Computed values

1. diamond cubic Si (space group Fd-3m), C on Si's site next to a vacancy of Si, charge -1, spin 1/2, about Cs symmetry, nucleus: Si with 4 Si at 2.36 Å, 5.91 Å from the atom with the most spin, mean of 2 alike: DD-PBE0 on HSE06 geometries (remark: the isotropic part lacks core polarization) Fermi-contact hyperfine coupling a for silicon-29 -11.3 MHz, b(²⁹Si) (A∥ = a + 2b) -1.96 MHz
2. 4H-silicon carbide, pair made of the O interstitial and a B atom occupying a C lattice site (O_i–B_C), 4H polytype, charge 0, spin 1/2, on the hexagonal site of C, about Cs symmetry, nucleus: Si with 4 C at 1.88 to 1.89 Å, 4.66 Å from the atom with the most spin: r²SCAN on HSE06 geometries (remark: this charge is never the stable one; the isotropic part lacks core polarization) Fermi-contact hyperfine coupling a for silicon-29 -37.6 MHz, b(²⁹Si) (A∥ = a + 2b) -4.96 MHz
3. α-quartz silicon dioxide (space group P3221, No. 154), Cu atom occupying a Si lattice site (Cu_Si), charge 0, spin 3/2, about C2 symmetry, nucleus: Si with 4 O at 1.61 to 1.63 Å, 3.11 Å from the atom with the most spin, mean of 2 alike, the lower in isotropic coupling's size of 2 such: r²SCAN on HSE06 geometries (remark: the isotropic part lacks core polarization) Fermi-contact hyperfine coupling a for silicon-29 0.12 MHz, b(²⁹Si) (A∥ = a + 2b) -0.85 MHz
4. beta-silicon nitride (space group P63/m, No. 176), pair made of a N vacancy and a C atom occupying a Si lattice site (V_N–C_Si), charge 0, spin 1/2, on the N site with 3 Si at a mean 1.73 Å, about Cs symmetry, nucleus: Si with 3 N at 1.76 to 1.79 Å, 3.34 Å from the atom with the most spin: PBEsol on HSE06 geometries (remark: the isotropic part lacks core polarization) Fermi-contact hyperfine coupling a for silicon-29 -23.1 MHz, b(²⁹Si) (A∥ = a + 2b) -1.54 MHz